DFT results

cubic B6Bi (space group Pm-3m) by r2SCAN meta-GGA → mean atomic volume 11 Å^3/atom
tetragonal CsRhGe (space group P4/nmm) by r²SCAN+rVV10 → signed distance to the hull of all other phases (positive above) -62 meV atom⁻¹, density of states at the Fermi level 0.18 per eV per atom
HgZn2S3 (space group Imm2) by HSE06 hybrid DFT → theoretical smallest direct band-gap energy E_g,dir 2.07 eV
orthorhombic AuSbTe (space group Pca2_1) by r²SCAN+D4 → magnetization M 0.0 Bohr magnetons per atom